DFT results

## LaNiZnGe2 (I-4m2), on the lattice of LaPdZnGe2
AM05 results
density of states within about 0.2 eV of the Fermi level: 0.301 states/eV per atom

## ordered ZrS<sub>0.5</sub>Se<sub>0.5</sub>Te (P3m1, No. 156), +1.6% [11-20] uniaxial strain, lateral dimensions fixed
optB88-vdW results
density of states within about 0.2 eV of the Fermi level: 0.519 states/eV per atom
energy relative to the unstrained cell: 1.707 meV/atom
uniaxial stress, positive in tension: 1.372 GPa

## Ag<sub>5</sub>H<sub>3</sub>F<sub>2</sub> (C2/m, No. 12)
rev-vdW-DF2 results
density of states within about 0.2 eV of the Fermi level: 0.101 states/eV per atom

## InNi<sub>6</sub>Sb (P-6m2, No. 187), in the unit cell of Pd<sub>6</sub>InSb
OFR2 results
density of states within about 0.2 eV of the Fermi level: 1.285 states/eV per atom

## Mg3Zr2 (R-3m), +2% biaxial strain in the (0001) plane
GGA-PBEsol results
density of states within about 0.2 eV of the Fermi level: 0.723 states/eV per atom
energy relative to the unstrained cell: 5.933 meV/atom
mean in-plane stress, positive in tension: 2.210 GPa

## HfLuN (P-6m2, No. 187), in the unit cell of ScHfN
DFT-LDA results
density of states within about 0.2 eV of the Fermi level: 0.355 states/eV per atom

## CuGe<sub>4</sub>SSe<sub>4</sub> (R3m, No. 160)
WC results
density of states within about 0.2 eV of the Fermi level: 0.339 states/eV per atom

## PdSe<sub>2</sub>F (C222<sub>1</sub>, No. 20), +3% [100] uniaxial strain, lateral dimensions fixed
r2SCAN+rVV10 results
density of states within about 0.2 eV of the Fermi level: 0.479 states/eV per atom
energy relative to the unstrained cell: 4.208 meV/atom
uniaxial stress, positive in tension: 2.347 GPa